{"formula": "Ruddlesden-Popper-type Sr4Ti3O10 with zirconium substituting for 1 of the titanium atoms in 2 formula units", "case": "stress-free, space group C2/m, the ideal Ruddlesden-Popper cell's axes a ≤ b, single domain at 0 K and fixed strain", "xc": "PBEsol", "remark": "the same calculation in r2SCAN+rVV10 missed its lab check", "lowest principal static dielectric constant": 50.4, "intermediate principal static dielectric constant": 255, "largest principal static dielectric constant": 271}
{"formula": "rutile TiO2/GeO2 (110) superlattice", "case": "1 and 3 cation planes in turn, stress-free, space group Pmm2, the ideal rutile cell's axes a ≤ b, single domain at 0 K and fixed strain", "xc": "LDA", "remark": "the same calculation in r2SCAN+rVV10 missed its lab check; functionals disagree on whether it's polar; the cell is polar, so this may be a frozen ferroelectric's response; undoped rutile TiO2 comes out much too soft", "lowest principal static dielectric constant": 18.8, "intermediate principal static dielectric constant": 26.4, "largest principal static dielectric constant": 151}
{"formula": "12-formula-unit rutile TiO2 cell containing 3 Ga in place of Ti and 1 more in interstitial positions", "case": "lowest-energy arrangement identified, unstressed, P1, a ≤ b in the ideal rutile setting, single-domain constant-strain response at 0 K", "xc": "LDA", "remark": "the same calculation in r2SCAN+rVV10 missed its lab check; the rutile cell can't hold a distortion that may lower it; undoped rutile TiO2 comes out much too soft", "lowest principal static dielectric constant": 46.4, "intermediate principal static dielectric constant": 64.4, "largest principal static dielectric constant": 81.3}
{"formula": "oxygen-deficient Al-doped rutile TiO2 (2 Ti-site Al and 1 O vacancy in 16 f.u.)", "case": "min-energy config. found, (101) film, +2% biaxial strain, SG P1, ideal rutile axes, monodomain, 0 K, const. strain", "xc": "LDA", "remark": "the same calculation in r2SCAN+rVV10 missed its lab check; the rutile cell can't hold a distortion that may lower it; for one orientation of the dopants; the cell is polar, so this may be a frozen ferroelectric's response; undoped rutile TiO2 comes out much too soft", "lowest principal static dielectric constant": 73.3, "intermediate principal static dielectric constant": 115, "largest principal static dielectric constant": 217}
{"formula": "Zr-alloyed SrTiO3 perovskite with 1 Zr on the Ti sublattice per 4 formula units", "case": "single-domain (001) thin film, 0% in-plane biaxial strain, P1 structure, pseudocubic notation with a ≤ b, 0 K, strain held fixed", "xc": "LDA", "remark": "the same calculation in r2SCAN+rVV10 missed its lab check; for one orientation of the dopants; the cell is polar, so this may be a frozen ferroelectric's response; its symmetry isn't settled; omits the quantum motion that keeps real SrTiO3 non-polar", "lowest principal static dielectric constant": 57.4, "intermediate principal static dielectric constant": 98.1, "largest principal static dielectric constant": 129}
{"formula": "anatase TiO2 co-doped with 1 Ga and 1 P on Ti sites per 8 formula units", "case": "most stable configuration found, cell and ions fully relaxed, P1 symmetry, ideal anatase axes (a ≤ b), single-domain response at fixed strain, T = 0 K", "xc": "r²SCAN+rVV10 with PBEsol's Born charges and ε∞", "remark": "this method missed its lab check", "lowest principal static dielectric constant": 15.6, "intermediate principal static dielectric constant": 34.9, "largest principal static dielectric constant": 37.2}
{"formula": "rutile TiO2 with 1 Sn for Ti in 8 formula units", "case": "(110) film clamped to the lattice of SnO2, space group Cm, the ideal rutile cell's axes a ≤ b, single domain at 0 K and fixed strain", "xc": "r²SCAN+rVV10 with PBEsol's Born charges and ε∞", "remark": "this method missed its lab check; the cell is polar, so this may be a frozen ferroelectric's response; undoped rutile TiO2 comes out much too soft", "lowest principal static dielectric constant": 50.1, "intermediate principal static dielectric constant": 74.9, "largest principal static dielectric constant": 81.7}
{"formula": "perovskite SrTiO3 with 4 Ca for Sr in 8 formula units", "case": "one quasi-random cell, (110) film at +2% biaxial strain, space group P1, pseudocubic axes a ≤ b, single domain at 0 K and fixed strain", "xc": "PBEsol", "remark": "the same calculation in r2SCAN+rVV10 missed its lab check; the perovskite cell's tilts and polarity may come from its cation order; for one orientation of the dopants; the cell is polar, so this may be a frozen ferroelectric's response; omits the quantum motion that keeps real SrTiO3 non-polar", "lowest principal static dielectric constant": 37.2, "intermediate principal static dielectric constant": 99.8, "largest principal static dielectric constant": 176}
{"formula": "strontium-doped TiO2 anatase with interstitial hydrogen (1 Sr in place of Ti and 2 H_int in 16 formula units)", "case": "most stable configuration found, cell and ions fully relaxed, C2 symmetry, ideal anatase axes (a ≤ b), single-domain response at fixed strain, T = 0 K", "xc": "PBEsol", "remark": "the same calculation in r2SCAN+rVV10 missed its lab check", "lowest principal static dielectric constant": 28.2, "intermediate principal static dielectric constant": 44.8, "largest principal static dielectric constant": 47.5}
{"formula": "Sr-alloyed rock-salt MgO containing 2 Sr in place of Mg per 16 formula units", "case": "one quasi-random cell, stress-free, space group Fmmm, pseudocubic axes a ≤ b ≤ c, single domain at 0 K and fixed strain", "xc": "PBEsol", "remark": "the same calculation in r2SCAN+rVV10 missed its lab check; r2SCAN+rVV10 misses the rise in permittivity seen in real (Be,Mg)O films", "lowest principal static dielectric constant": 15.3, "intermediate principal static dielectric constant": 18.5, "largest principal static dielectric constant": 20.0}
{"formula": "BaTiO3 perovskite with 2 Y on Ti sites and 1 oxygen vacancy per 8 f.u.", "case": "minimum-energy configuration among those sampled, fully optimized, P1 symmetry, a ≤ b ≤ c in pseudocubic notation, monodomain, clamped-cell response at 0 K", "xc": "r²SCAN+rVV10 with PBEsol's Born charges and ε∞", "remark": "this method missed its lab check", "lowest principal static dielectric constant": 21.9, "intermediate principal static dielectric constant": 26.1, "largest principal static dielectric constant": 27.1}
{"formula": "anatase TiO2 co-doped with 2 In on Ti and 2 Cl on O sites per 8 formula units", "case": "lowest-energy configuration found, relaxed at zero stress, space group Cm, ideal anatase axes a ≤ b, single domain, clamped, 0 K", "xc": "LDA", "remark": "the same calculation in r2SCAN+rVV10 missed its lab check; the anatase cell is probably only metastable", "lowest principal static dielectric constant": 12.3, "intermediate principal static dielectric constant": 17.7, "largest principal static dielectric constant": 20.3}
{"formula": "perovskite GdScO3", "case": "(001) film at -3% biaxial strain, space group P21/m, pseudocubic axes a ≤ b, single domain at 0 K and fixed strain", "xc": "PBEsol", "remark": "not checked against measurements", "lowest principal static dielectric constant": 19.4, "intermediate principal static dielectric constant": 30.9, "largest principal static dielectric constant": 33.0}
{"formula": "SrHfO3 perovskite with 2 Sc on Hf sites and 1 oxygen vacancy per 8 f.u.", "case": "most stable configuration found, fully relaxed, Pm symmetry, pseudocubic a ≤ b ≤ c, clamped single-domain values at 0 K", "xc": "LDA", "remark": "the same calculation in r2SCAN+rVV10 missed its lab check", "lowest principal static dielectric constant": 22.2, "intermediate principal static dielectric constant": 26.4, "largest principal static dielectric constant": 26.8}
{"formula": "oxygen-deficient Ga-doped rutile TiO2 (2 Ti-site Ga and 1 O vacancy in 8 f.u.)", "case": "most stable arrangement found, (001)-oriented film, +2% in-plane biaxial strain, P1 symmetry, axes of the ideal rutile cell, a ≤ b, monodomain, clamped-cell response at 0 K", "xc": "PBEsol", "remark": "the same calculation in r2SCAN+rVV10 missed its lab check; the cell is polar, so this may be a frozen ferroelectric's response; undoped rutile TiO2 comes out much too soft", "lowest principal static dielectric constant": 53.0, "intermediate principal static dielectric constant": 80.4, "largest principal static dielectric constant": 128}
{"formula": "RP-type layered perovskite Sr2HfO4", "case": "(001) film at -2% biaxial strain, space group Pbca, the ideal Ruddlesden-Popper cell's axes a ≤ b, single domain at 0 K and fixed strain", "xc": "r²SCAN+rVV10 with PBEsol's Born charges and ε∞", "remark": "not checked against measurements", "lowest principal static dielectric constant": 13.8, "intermediate principal static dielectric constant": 22.9, "largest principal static dielectric constant": 34.4}
{"formula": "rutile TiO2 with 1 Ti replaced by Gd and 1 by Ta in a supercell of 8 formula units", "case": "lowest-energy arrangement identified, unstressed, P1, a ≤ b in the ideal rutile setting, single-domain constant-strain response at 0 K", "xc": "LDA", "remark": "the same calculation in r2SCAN+rVV10 missed its lab check; the cell is polar, so this may be a frozen ferroelectric's response; undoped rutile TiO2 comes out much too soft", "lowest principal static dielectric constant": 75.6, "intermediate principal static dielectric constant": 97.2, "largest principal static dielectric constant": 115}
{"formula": "TiO2:Ga,Cl (rutile, 1 Ga_Ti + 1 Cl_O in 8 f.u.)", "case": "T = 0 K, single domain, strain fixed at the zero-stress geometry, most favorable configuration found, SG Cm, ideal rutile cell axes, a ≤ b", "xc": "r²SCAN+rVV10 with PBEsol's Born charges and ε∞", "remark": "this method missed its lab check; the cell is polar, so this may be a frozen ferroelectric's response; undoped rutile TiO2 comes out much too soft", "lowest principal static dielectric constant": 29.6, "intermediate principal static dielectric constant": 82.4, "largest principal static dielectric constant": 112}
{"formula": "perovskite SrTiO3", "case": "(111) film at +1% biaxial strain, space group P1, pseudocubic axes a ≤ b ≤ c, single domain at 0 K and fixed strain", "xc": "PBEsol", "remark": "the same calculation in r2SCAN+rVV10 missed its lab check; a very soft mode makes the permittivity uncertain normal to the film; functionals disagree over twofold along one direction; functionals disagree on how polar it is; the cell is polar, so this may be a frozen ferroelectric's response; omits the quantum motion that keeps real SrTiO3 non-polar", "lowest principal static dielectric constant": 118, "intermediate principal static dielectric constant": 175, "largest principal static dielectric constant": 448}
{"formula": "rutile TiO2 with 2 Al for Ti and 1 O vacancy in 8 formula units", "case": "lowest arrangement found, (101) film at -2% biaxial strain, space group P1, the ideal rutile cell's axes, single domain at 0 K and fixed strain", "xc": "LDA", "remark": "the same calculation in r2SCAN+rVV10 missed its lab check; undoped rutile TiO2 comes out much too soft", "lowest principal static dielectric constant": 26.8, "intermediate principal static dielectric constant": 39.0, "largest principal static dielectric constant": 60.8}
{"formula": "perovskite SrTiO3 with 1 Ba for Sr in 4 formula units", "case": "(111) film at +2% biaxial strain, space group Pm, pseudocubic axes a ≤ b ≤ c, single domain at 0 K and fixed strain", "xc": "r²SCAN+rVV10 with PBEsol's Born charges and ε∞", "remark": "this method missed its lab check; for one orientation of the dopants; the cell is polar, so this may be a frozen ferroelectric's response; omits the quantum motion that keeps real SrTiO3 non-polar", "lowest principal static dielectric constant": 43.7, "intermediate principal static dielectric constant": 71.1, "largest principal static dielectric constant": 122}
{"formula": "Si-alloyed CaTiO3 perovskite with 1 Si on the Ti sublattice per 8 formula units", "case": "zero-stress P-1 structure, a_pc ≤ b_pc ≤ c_pc, single domain, fixed strain, T = 0 K", "xc": "LDA", "remark": "the same calculation in r2SCAN+rVV10 missed its lab check; functionals disagree over twofold along one direction; r2SCAN+rVV10 overestimates undoped CaTiO3's permittivity", "lowest principal static dielectric constant": 99.0, "intermediate principal static dielectric constant": 111, "largest principal static dielectric constant": 118}
{"formula": "Hf-alloyed SrTiO3 perovskite with 1 Hf on the Ti sublattice per 4 formula units", "case": "single-domain (110) thin film, -2% in-plane biaxial strain, P1 structure, pseudocubic notation with a ≤ b, 0 K, strain held fixed", "xc": "PBEsol", "remark": "the same calculation in r2SCAN+rVV10 missed its lab check; for one orientation of the dopants; the cell is polar, so this may be a frozen ferroelectric's response; omits the quantum motion that keeps real SrTiO3 non-polar", "lowest principal static dielectric constant": 64.3, "intermediate principal static dielectric constant": 96.5, "largest principal static dielectric constant": 272}
{"formula": "oxygen-deficient Al-doped rutile TiO2 (2 Ti-site Al and 1 O vacancy in 8 f.u.)", "case": "lowest arrangement found, (101) film strained 50% of the way to the lattice of SnO2, space group P1, the ideal rutile cell's axes, single domain at 0 K and fixed strain", "xc": "LDA", "remark": "the same calculation in r2SCAN+rVV10 missed its lab check; the cell is polar, so this may be a frozen ferroelectric's response; undoped rutile TiO2 comes out much too soft", "lowest principal static dielectric constant": 24.6, "intermediate principal static dielectric constant": 31.7, "largest principal static dielectric constant": 90.1}
{"formula": "rutile TiO2/SiO2 (100) superlattice", "case": "5/1 cation-layer stacking, stress-free P2/m structure, axes of ideal rutile, monodomain, clamped-cell response at 0 K", "xc": "PBEsol", "remark": "the same calculation in r2SCAN+rVV10 missed its lab check; undoped rutile TiO2 comes out much too soft", "lowest principal static dielectric constant": 53.0, "intermediate principal static dielectric constant": 95.0, "largest principal static dielectric constant": 288}
{"formula": "oxygen-deficient B-doped rutile TiO2 (2 Ti-site B and 1 O vacancy in 12 f.u.)", "case": "lowest-energy arrangement identified, unstressed, P1, a ≤ b in the ideal rutile setting, single-domain constant-strain response at 0 K", "xc": "r²SCAN+rVV10 with PBEsol's Born charges and ε∞", "remark": "this method missed its lab check; the rutile cell is partly reconstructed; the rutile cell can't hold a distortion that may lower it; the cell is polar, so this may be a frozen ferroelectric's response; undoped rutile TiO2 comes out much too soft", "lowest principal static dielectric constant": 60.1, "intermediate principal static dielectric constant": 74.3, "largest principal static dielectric constant": 77.0}
{"formula": "rutile cell of 8 TiO2 formula units in which tin replaces 6 of the titanium atoms", "case": "one quasirandom supercell at zero stress, space group Cm, ideal rutile setting a ≤ b, single-domain response at constant strain and 0 K", "xc": "PBEsol", "remark": "the same calculation in r2SCAN+rVV10 missed its lab check; functionals disagree over twofold along one direction; functionals disagree on whether it's polar; undoped rutile TiO2 comes out much too soft", "lowest principal static dielectric constant": 17.3, "intermediate principal static dielectric constant": 22.4, "largest principal static dielectric constant": 41.8}
{"formula": "perovskite polymorph of CaTiO3", "case": "(001) film at +2% biaxial strain, space group Pmn21, pseudocubic axes a ≤ b, single domain at 0 K and fixed strain", "xc": "LDA", "remark": "the same calculation in r2SCAN+rVV10 missed its lab check; the cell is polar, so this may be a frozen ferroelectric's response; r2SCAN+rVV10 overestimates undoped CaTiO3's permittivity", "lowest principal static dielectric constant": 72.8, "intermediate principal static dielectric constant": 78.6, "largest principal static dielectric constant": 103}
{"formula": "RP-type layered perovskite Ca3Zr2O7", "case": "(001) film at 0% biaxial strain, space group Cmc21, the ideal Ruddlesden-Popper cell's axes a ≤ b, single domain at 0 K and fixed strain", "xc": "LDA", "remark": "not checked against measurements", "lowest principal static dielectric constant": 23.5, "intermediate principal static dielectric constant": 25.7, "largest principal static dielectric constant": 26.7}
{"formula": "perovskite polymorph of SrZrO3", "case": "(001)-oriented film under 0% biaxial strain, Pnma phase, pseudocubic axes with a ≤ b, single domain, constant strain, T = 0 K", "xc": "PBEsol", "remark": "not checked against measurements", "lowest principal static dielectric constant": 35.3, "intermediate principal static dielectric constant": 39.7, "largest principal static dielectric constant": 41.0}